Simulation summary

Within r²SCAN + a Boltzmann size-effect model, C15 Al₂Ca ((001) top surface, current in that plane and perpendicular to [110], single crystal with fully diffuse surfaces) (remark: not checked against measurements; its bulk resistivity comes from a calculation that missed its lab check) is found to have a square-wire resistivity at 295 K (5 nm wide) of 25.6 μΩ cm, a square-wire resistivity at 295 K (10 nm wide) of 18.5 μΩ cm and a square-wire resistivity at 295 K (20 nm wide) of 14.4 μΩ cm.

Al(CH₃CH(CH₂)CH₃)2F on Al-terminated Al₃Ta(110) was studied in optB88-vdW//rev-vdW-DF2 (remark: the same calculation in rev-vdW-DF2 missed its lab check), where its adsorption energy (negative if bound) equals -1.97 eV and its formation energy (against Al(s), CH4(g), HF(g) and H2(g)) equals 1.57 eV.

Within ωB97M-V//r²SCAN+rVV10, the reaction O-H* + Hf(MeCp)2Me2 → O-Hf(MeCp)Me2* + MeCpH (Hf(MeCp)2Me2 = dimethylbis(methylcyclopentadienyl)hafnium) at a full inhibitor layer of aniline (bound by aniline + OH* → C6H6N* + H2O; 4.2 per nm²), less one molecule per cell, on a-HfO₂ with an OH site density of 6.7 sites/nm² (1.19 nm² cell) (remark: not checked against measurements; a surface atom is drawn up, over an unknown barrier; an unconfirmed saddle; one patch of a glass that a learned potential made) is found to have a transition-state energy (relative to the separated reactants) of 2.19 eV, an activation barrier (from the adsorbed state) of 3.17 eV and a shift of the transition-state energy by the inhibitor (inhibited less uninhibited surface, each at its best site) of 2.10 eV.

ZrO₂ in the polar orthorhombic phase (space group Pca2_1, No. 29) with uncompensated V_O on 1.56% of O sites ((001) film at +2% biaxial strain, Zr32O63 cell) was studied in DFT-r2SCAN (remark: not checked against measurements), where its mean static permittivity (at fixed strain) equals 28.4, its static permittivity normal to the film (at fixed strain) equals 29.8, its mean optical permittivity equals 5.25, its static permittivity along the long axis a (at fixed strain) equals 23.0, its static permittivity along b (at fixed strain) equals 32.5 and its static permittivity along the polar axis c (at fixed strain) equals 29.8.

SiOCH(CH2N(CH3)2)(CH3) adsorbed on Ni/Si-terminated NiSi(010) (axes b < a < c) was studied in rev-vdW-DF2 (remark: this method missed its lab check), where its formation energy (against CH4(g), NH3(g), H2O(g), SiH4(g) and H2(g)) equals 2.11 eV.

Within DFT-r2SCAN, a Ga atom (bonded to 4 O at 1.81 to 1.86 Å) in amorphous InGaZnO4 (cooled at 270 K/ps) (defect-free, quenched sample 6) (remark: such values missed their lab check; a learned potential made the glass) is found to have a quadrupole coupling C_Q of ⁷¹Ga of 15.3 MHz and a field-gradient asymmetry η of 0.36.

Within DFT-r2SCAN, an O atom (bonded to 2 In and 1 Ga; to 3 In and 1 Ga without the defect; 3.75 Å from the defect) at interstitial H (charge +1; as a hydroxyl; nearest metals Ga at 2.3 Å, Zn at 2.4 Å, Ga at 2.5 Å, Ga at 2.9 Å and In at 3.3 Å) in amorphous In-Ga-Zn-O (In:Ga:Zn = 2:1:2) (remark: such values missed their lab check; a learned potential made the glass; includes a lasting rearrangement of the glass) is found to have a quadrupole coupling C_Q of ¹⁷O of 3.12 MHz and a field-gradient asymmetry η of 0.52.

Within ωB97M-V without VV10//ωB97X-D3(BJ), gaseous SiH2(NSi2H6) (name: (disilylamido)dihydridosilicon) (remark: not checked against measurements) is found to have a mean static electronic polarizability of 13.6 Å³.